DFT results

Crystal; Case; Functional; W spin population
aqueous [WO(C3H2O4)(OH)(H2O)2]; "distorted octahedral, doublet, ligand bound by 2 carboxyl O; ligand, in any protonation state: malonate"; ωB97M-V/SMD//B3LYP-D4 with no outer waters; 0.97